Calculated properties

Mo(110) slab with a p(2×1) array of O adatoms in threefold-coordinated hollows (½ monolayer), surface Mo atom (bonded to 2 O, H and 10 Mo; 1.1 Å below the adsorbate-free surface's top heavy atom) beside reacted SiHMe3 (split into C3H9Si (on O) and H (on Mo)), adsorbate coverage of 0.89 per nm² by RPBE ΔSCF on r2SCAN+rVV10 geometries (remark: its lab check passed, but had no case like this; other products may be lower) => Mo 3d5/2 BE (vs. EF, one-point calibration to experiment) 228.25 eV, Mo 3d5/2 BE shift from the substrate signal 0.36 eV